DFT results

Crystal	Case	Functional	Remark	Surface stress along the cell's 7.13 Å edge (positive if tensile) [N/m]	Surface stress perpendicular to the cell's 7.13 Å edge (positive if tensile) [N/m]	Magnitude of the shear surface stress along the cell's 7.13 Å edge [N/m]
unsupported 4-cation-layer HfO₂ (101) slab cleaved from the tetragonal P42/nmc phase	Miller indices referred to a 3.6 × 3.6 × 5.2 Å cell, clean surface	r²SCAN+rVV10	not checked against measurements	6.10	5.34	0.02